Calculated properties

With DFT-r2SCAN, we obtain for Yb4As2O (space group I4/mmm) a 5d orbital population per Yb atom (occupied states) of 1.4, a mean energy of the filled ytterbium 5d states measured from the Fermi level of -4.60 eV, a 4f orbital population per Yb atom (occupied states) of 13.8, a mean energy of the filled ytterbium 4f states measured from the Fermi level of -0.36 eV, a 4s orbital population per As atom (occupied states) of 1.3 and a mean energy of the filled arsenic 4s states measured from the Fermi level of -11.34 eV.
Calculations on Ca2InZn (space group #225) with DFT-r2SCAN yield a Ca–In nearest-neighbor distance of 3.25 Å and a Ca–Zn nearest-neighbor distance of 3.25 Å.
With r²SCAN+U, we obtain for Cl9Cs3Pu2Sr (space group #164) a calculated minimum direct energy gap of 0.45 eV and a calculated Eg^SOC of 0.08 eV.
Calculations on BaBi2Cu (space group #63) with r²SCAN+rVV10 yield a g(EF) of 0.34 per eV per atom.